Q: What does optB88-vdW give for Pt4Se7S (P3m1) (remark: doubtful: it includes the strain energy of another functional's geometry)?
A: The energy of mixing from PtS2 and PtSe2 in the P-3m1 structure is 3.900 meV/atom.